Simulation summary

Within r2SCAN, Sr2RhSn2 [#12] is found to have a C46 of 6.5 GPa.
Within r2SCAN, Cr23C6-type Ni20Al3B6 is found to have a C11 of 361 GPa, a C12 of 178 GPa and a C44 of 105 GPa.
Sr3CuRhO6 [#15] was studied in r2SCAN, where its C44 equals 56.2 GPa, its C55 equals 75.2 GPa, its C66 equals 49.5 GPa, its C15 equals 8.0 GPa, its C25 equals -5.0 GPa and its C35 equals -7.3 GPa.
Hf2NiRuSb2 [I-42d] was studied in r2SCAN, where its C11 equals 253 GPa, its C12 equals 95.7 GPa, its C13 equals 95.5 GPa, its C33 equals 251 GPa, its C44 equals 75.2 GPa and its C66 equals 74.8 GPa.